At the DFT-r2SCAN level, interstitial O in diamond cubic Si (Fd-3m) (charge 0, C2 symmetry, local vibrational mode: the 2nd highest of 2, mostly of atoms other than the defect's O) shows a fraction of the mode's kinetic energy on a Si atom 1.61 Å from the defect's O atom (larger fraction of 2 such atoms) of 0.48 and a mode KE fraction on one Si at 1.61 Å from defect O (lower of 2 values) of 0.48.
At the HSE06 on r2SCAN geometries level, B-doped Si$_3$Ge (P-4m2, 6.25% of Ge sites substituted, 7.5×10²⁰ cm⁻³) (ordered alloy, periodic array of neutral dopants, at the undoped r2SCAN lattice, no spin-orbit coupling) (remark: this method missed its lab check) shows a hole conductivity effective mass of 0.346 m_e and a ħω_p of 1.73 eV.
According to ωB97X-D3(BJ), gaseous ZrCl3(dmp) (name: trichloro(3-dimethylaminopropyl)zirconium) has a carbon–zirconium–nitrogen angle of 74 deg, a Cl-Zr-Cl bond angle (min.) of 99 deg, a widest angle at zirconium between two Zr–Cl bonds of 119 deg, a smallest ∠(Cl–Zr–N) of 84 deg and a largest ∠Cl–Zr–N of 163 deg.
At the CCSD(T)//ωB97X-D3(BJ) level, the removal of one iodine atom from an isolated NiI$_2$ molecule to leave NiI (remark: not checked against measurements) shows a bond dissociation energy D_0 of 2.38 eV.
According to transition-state theory on r2SCAN+rVV10, one H2 molecule in SiO$_2$ (amorphous, ordinary density, from bond switching) (at one cell's bottleneck, centred 2.53 Å from the nearest atom of the undisturbed glass, closest contact H to O 2.58 Å) (remark: this method missed its lab check on average over such films; the glass is a bond-switching model; uncertain by an order of magnitude or more; this model of silica is too open, and so too permeable) has a decadic logarithm of the gas permeability coefficient in mol·m⁻¹·s⁻¹·Pa⁻¹ for that cell at infinite dilution and 25 °C of -14.0, a decadic logarithm of the gas permeability coefficient in mol·m⁻¹·s⁻¹·Pa⁻¹ for that cell at infinite dilution and 200 °C of -13.3, a decadic logarithm of the gas permeability coefficient in mol·m⁻¹·s⁻¹·Pa⁻¹ for that cell at infinite dilution and 400 °C of -12.9 and a decadic logarithm of the gas permeability coefficient in mol·m⁻¹·s⁻¹·Pa⁻¹ for that cell at infinite dilution and 900 °C of -12.3.
According to rev-vdW-DF2, the NH$_2$ adsorbate layer on the mixed Si–Ti termination of C54 TiSi$_2$(131) (axis convention a < b < c) (1.11 nm² cell) has a work function at an adsorbate density of 0.9 nm⁻² of 4.01 eV, a layer-averaged Bader charge of the adsorbates at a surface density of 0.9 nm⁻² of -0.72 e, a work function at an adsorbate density of 3.6 nm⁻² of 3.29 eV, a layer-averaged Bader charge of the adsorbates at a surface density of 3.6 nm⁻² of -0.72 e, a work function at an adsorbate density of 5.4 nm⁻² of 3.08 eV and a layer-averaged Bader charge of the adsorbates at a surface density of 5.4 nm⁻² of -0.67 e.
At the RPBE on r2SCAN geometries level, vacancy-mediated migration of Co in MoP (P-6m2, hexagonal) (on P's site, paired with a vacancy of P, rich limits set by the pure elements or spontaneous vacancies, ignoring other compounds) (remark: the same calculation in r2SCAN missed its lab check; an upper bound; diffusion in real samples may be far faster) shows an activation energy of diffusion with equilibrium vacancies, Mo-rich of 3.25 eV and an activation energy of diffusion with equilibrium vacancies, P-rich of 4.50 eV.
At the LAK on r2SCAN geometries level, an O atom (bonded to 4 In; 3.25 Å from the defect) at an O vacancy holding one H (charge +1; as H on metal; the missing O was bonded to 3 In; nearest metals In at 2.3 Å, In at 2.7 Å, In at 2.8 Å, In at 2.8 Å and In at 3.6 Å) in In$_2$O$_3$ in the amorphous state (remark: such values missed their lab check; a learned potential made the glass) shows an oxygen-17 quadrupolar coupling C_Q of 4.04 MHz.
At the r2SCAN+rVV10 level, the reaction BH2* → BH* + H* (decomposition of an adsorbed fragment; the group's H moves to a surface Ge atom that is bonded to its site, and its B atom bonds to a surface Ge atom that is bonded to its site) at neighbouring atoms of two dimers in one row (Ge-BH2 and Ge-H) on (001)-(2×1) surface of Ge, clean away from the reaction site (2.56 nm² cell) (remark: other bonds change too; the surface rearranged as it relaxed) shows a d(H–Ge) at the TS (bond formed) of 1.60 angstrom, a d(B–Ge) at the TS (bond formed) of 2.12 angstrom, a R(B-H) in the transition-state geometry, bond broken of 2.01 angstrom and a ν$_i$(TS), lower bound of 571 cm-1.
At the DFT-PBEsol level, atomic H_ads on the (110) face of Mo (Im-3m, cubic) (unreconstructed, with the step along [1-11], on the vicinal (5 4 -1) surface with terraces 11.5 Å wide, one H per 8.1 Å of step, with H at the step, bonded to 2 Mo of the step's edge and 1 Mo of the step's foot) shows a Δz above the unrelaxed step-edge atoms of -0.13 angstrom, a lateral distance from the unrelaxed step edge (positive towards the lower terrace) of 1.27 angstrom and a closest H-Mo contact of 1.91 angstrom.
According to HSE06 + Boltzmann transport with a constant mean free path, Lu$_2$Pd$_2$Pb (P4/mbm, tetragonal) (r2SCAN structure) (remark: the same calculation in r2SCAN missed its lab check) has an ordinary Hall effect (OHE) coefficient in a weak a-axis magnetic field at 295 K (negative for electrons) of 0.394 ×10⁻¹⁰ m³/C, a low-field ordinary Hall coeff. (295 K, B ∥ c, n-type negative) of -1.14 ×10⁻¹⁰ m³/C and a direction-averaged ordinary low-field Hall coefficient R$_H$ at 295 K (negative for electrons) of -0.117 ×10⁻¹⁰ m³/C.
According to HSE06 on r2SCAN geometries, a Ga atom (bonded to 5 O; to 4 O without the defect; 2.41 Å from the defect) at interstitial H (charge +1; as a hydroxyl; nearest metals Ga at 2.4 Å, In at 2.6 Å, Ga at 2.8 Å, Ga at 2.9 Å and Zn at 3.0 Å) in InGaZnO$_4$ in the amorphous state (remark: such values missed their lab check; a learned potential made the glass; includes a lasting rearrangement of the glass) has a ⁷¹Ga quadrupolar coupling constant C_Q of 23.2 MHz.
At the CCSD(T)//ωB97X-D3(BJ) level, the gas-phase dissociative electron attachment e⁻ + Hf(NH2)(NMe2) → Hf(NH2) + NMe2⁻ (remark: not checked against measurements) shows a 0 K thermochemical limit for the reaction of 3.53 eV.
At the HSE06 on r2SCAN geometries level, an In atom (bonded to 6 O; 2.74 Å from the defect) at interstitial H (charge -1; as a hydroxyl; nearest metals In at 2.5 Å, In at 2.7 Å, In at 2.7 Å, In at 2.7 Å and In at 2.8 Å) in amorphous indium-gallium oxide (3:1 In:Ga) (remark: such values missed their lab check, which had only other elements; a learned potential made the glass; it may ionize in a larger cell; metals trap two of the electrons, and in HSE06 such forms are almost never as stable as charge +1) shows a ¹¹⁵In NQCC (C_Q) of -379 MHz.
At the harmonic transition-state theory on r2SCAN+rVV10//rev-vdW-DF2 level, the reaction CH3CH2CH2CH2* → CH3CH2CH2CH* + H* on Al/Sc-terminated Al3Sc(111) (remark: the same calculation in rev-vdW-DF2 missed its lab check on barriers) shows a log10 of the forward rate constant in s⁻¹ at 200 °C of 4.4, a log10 of the forward rate constant in s⁻¹ at 300 °C of 5.9, a log10 of the forward rate constant in s⁻¹ at 400 °C of 7.0 and a 300 °C reverse rate constant per site at unit coverages, log10(k/s⁻¹) of 1.7.
According to DFT-r2SCAN, LuOsB$_2$ (Pnma, orthorhombic) (r2SCAN structure, axes b < a < c) has a G/A (ballistic) across (001) of 0.229 ×10¹⁵ S/m², a G/A (ballistic) across (100) of 0.261 ×10¹⁵ S/m², a G/A (ballistic) across (010) of 0.231 ×10¹⁵ S/m², a G/A (ballistic) across (110) of 0.249 ×10¹⁵ S/m², a G/A (ballistic) across (101) of 0.235 ×10¹⁵ S/m² and a G/A (ballistic) across (011) of 0.230 ×10¹⁵ S/m².
According to rev-vdW-DF2, the bond scission of adsorbed CH2CNHC that gives CH2CNC* and H* on ruthenium (0001) has a transition-state N–H bond length for the bond being broken of 1.48 angstrom, a rigid-slab imaginary frequency at the first-order saddle point, given as a positive number of 1307 cm-1, a Q$_{ads}$^TS (Bader, net) of -0.92 e and a ΔZPE‡ (forward) of -0.20 eV.
At the DFT-PBEsol level, Pca2_1 Hf$_{0.5}$Zr$_{0.5}$O$_2$:(Gd,Si) with 6.25% Gd and 3.12% Si on the cation sublattice and 1.56% charge-compensating V_O on the O sublattice (stress-free, one quasi-random Zr15Hf14Gd2SiO63 cell) (remark: not checked against measurements) shows an a-axis length of 5.251 angstrom, a b of 5.056 angstrom and a lattice constant c of 5.083 angstrom.
At the r2SCAN-D4//PBE0-D3(BJ) level, the gas-phase reaction TaCl3 → TaCl2 + Cl (remark: a ground state's spin is unsure) shows a bond dissociation enthalpy at 298 K of 469.9 kJ/mol.
According to r2SCAN+rVV10, the band of the wag of NH2 bonded to N (mixed with the N-N stretch of NH2 bonded to N; one mode per cell) at the reacting site after the step N-MoF5* + N2H4 → N-MoF4(NHNH2)* + HF (earlier: MoF6 binds at N-H and loses F as HF; one surface proton had also moved) on β-Si3N4(0001) with 6.0 NH2 and 6.0 NH per nm² (1.5 nm² cell) (remark: such values missed their lab check in r2SCAN+rVV10; the product may have lower forms) has a harmonic vibrational wavenumber ν̃ of 874 cm-1 and a harmonic vibrational frequency upon H-to-D isotopic substitution of 701 cm-1.
According to spin-polarized r2SCAN+rVV10 on geometries relaxed without spin, a shorted capacitor of tetragonal (P4mm) PbTiO3 (001) between IrO2-ended SrIrO3(001) electrodes (17 cation planes thick, ending in PbO, cubic perovskite SrIrO3 strained to fit the film, abrupt single-domain model) (remark: the same calculation in r2SCAN+rVV10 missed its lab check; a band edge is near the Fermi level in r2SCAN+rVV10, so carriers may spill into the film; includes any change in the interface's bonding) has a ferroelectric modulation of the electron barrier height (polarisation away from minus towards the electrode) of 1.18 eV.
At the detailed balance with unit sticking on RPBE//rev-vdW-DF2 level, RuCl3 surface species on a RuAl(100) slab with aluminum termination (remark: the same calculation in rev-vdW-DF2 missed its lab check on binding energies; a bond is so stretched that an adsorbate may be little more than its pieces; some starts fell apart, so it may be short-lived) shows a log10 of the desorption rate constant in s⁻¹ at 200 °C of -31.4, a log10 of the desorption rate constant in s⁻¹ at 300 °C of -22.8 and a log10 of the desorption rate constant in s⁻¹ at 400 °C of -16.8.
According to rev-vdW-DF2, POF$_3$(a) → PF$_3$(a) + O(a) on the Ir(111) facet has a transition-state O–P bond length for the bond being broken of 2.11 angstrom, a rigid-slab imaginary frequency at the first-order saddle point, given as a positive number of 162 cm-1, a Q$_{ads}$^TS (Bader, net) of -0.59 e and a ΔZPE‡ (forward) of -0.02 eV.
According to rev-vdW-DF2, an ordered monolayer of the phosphonic acid C4H11O3P (R-PO(OH)2 → RPO3H* + H*, R = butyl, H* on a surface anion) on alpha-phase Al$_2$O$_3$ with a clean exposed (0001) plane (5.11 molecules per nm², 1 per cell) (remark: protons moved, so the layer isn't quite the equation's product; includes a rearrangement of the surface) has a number of gauche defects in the chains of 0 per cell, an average number of bonds between adsorbate and surface, N$_b$ of 3 per molecule and a mean bonding distance between oxygen in the molecule and aluminum in the surface of 1.84 angstrom.